formula & symmetry & functional & bulk modulus [GPa] & experiment \\
\hline
BaV10O17 & C2/c & r2SCAN+U & 176 & - \\
monoclinic Hg₄Zn₃BeSe₈ & C2 & r2SCAN+rVV10 & 61 & - \\
rhombohedral NaTa(BO₃)₂ & R3̄ & r2SCAN+rVV10 & 74 & - \\
tetragonal BaTeSe₂ & P4̄2₁m & r2SCAN+rVV10 & 36 & - \\
orthorhombic Ge₃Se₅ & Pmmn & r²SCAN & 28 & - \\
monoclinic Li₂GdSiN₃ & C2/m & r²SCAN & 86 & - \\
β-Sn & I4₁/amd & r2SCAN+rVV10 & 57 & bulk modulus = 55 GPa (white) \\
hexagonal Sc₃HfN & P6₃/mmc & r²SCAN & 93 & - \\
tetragonal Pt₅Ga₂Si₈ & I4/m & r²SCAN & 164 & - \\
Sc3Ag2Zn2 & I4/mmm & r²SCAN & 88 & - \\
orthorhombic Cs₂MgTiO₄ & Pca2₁ & r2SCAN+rVV10 & 57 & - \\
rhombohedral CaCoZr₂O₆ & R3̄ & r²SCAN & 152 & - \\
Zr8Ge8Sb2AsTe5 & Pmm2 & r²SCAN & 50 & - \\
rhombohedral Pb₈Cd(BO₃)₆ & R3̄ & r²SCAN & 41 & - \\
monoclinic Zr₆Cu₃P₈ & Pm & r²SCAN & 128 & - \\
orthorhombic SmI₃ & Cmcm & r2SCAN+rVV10 & 21 & - \\
cubic BaLa₃Al₄O₁₂ & Im3̄m & r²SCAN & 197 & - \\
Ca5Nb35C39 & P4/m & LDA & 286 & - \\
InGa2AlO6 & Pna21 & r2SCAN+rVV10 & 187 & - \\
CuPt-ordered GaAlAs₂ & R3m & r2SCAN+rVV10 & 76 & - \\
Mn4FeB5 & Pnma & r²SCAN & 257 & - \\
monoclinic CaMg₃CdTe₅ & P2₁ & r2SCAN+rVV10 & 36 & - \\
La3Bi2Ga3O12 & Ia-3d & r²SCAN & 135 & - \\
CuAlCOCl4 & P-1 & r2SCAN+rVV10 & 12 & - \\